Computed values

crystal	symmetry	case	functional	remark	energy of formation [eV]
Al2AuCaPt	P4/nmm, tetragonal	Au_Ca^{0} defect, vs. pure elements, 30 atoms/cell	GGA-PBEsol	-	2.53
PdTa	P4/mmm, tetragonal	V_Ta^{0} defect, 32-site supercell, μ_Ta at the Ta-rich limit	OFR2	doubtful: it includes the strain energy of another functional's geometry	2.20
Ge4HfNi2Ti	P4mm, tetragonal	Hf_Ni^{0} defect, vs. pure elements, 32 atoms/cell	HSE	doubtful: it includes the strain energy of another functional's geometry	0.85
MgCuAs	Pnma	neutral Mg vacancy (9-fold site), 48-atom cell, from the pure elements	PET-OMAD-S (machine-learned potential)	-	1.25
AlCu2InSSe3	P1, triclinic	Cu_Al^{0} defect, vs. pure elements, 40 atoms/cell	HSE	doubtful: it includes the strain energy of another functional's geometry	3.25
Cs3Na3As2	R-3m	neutral Na vacancy, 32-atom cell, from the pure elements	GGA-PBEsol	-	1.10
GaN4ScY2	C2/m, monoclinic	H_i^{0} defect, vs. pure elements, 32 atoms/cell	SCAN+rVV10	doubtful: it includes the strain energy of another functional's geometry	0.40
AuF12Sb2	P-1, triclinic	V_F^{0} defect (site 2 of 6), vs. pure elements, 30 atoms/cell	rVV10	doubtful: a label or description may not fit the structure that was computed	2.56